When a sulfur vacancy in zinc thiogallate [P-42m] is calculated with HSE06 hybrid DFT (remark: further charges may be stable), the (0/2+) defect level above the top of the valence band is 1.30 eV, the (0/2+) defect level below the bottom of the conduction band is 1.87 eV, the (2-/0) defect level above the top of the valence band is 2.79 eV and the (2-/0) defect level below the bottom of the conduction band is 0.39 eV.

When an iron atom occupying a magnesium lattice site in inverse spinel magnesium gallate [Imma] is calculated with HSE06 hybrid DFT, the (+/2+) defect level above the top of the valence band is 0.36 eV, the (+/2+) defect level below the bottom of the conduction band is 4.19 eV, the (0/+) defect level above the top of the valence band is 3.15 eV and the (0/+) defect level below the bottom of the conduction band is 1.40 eV.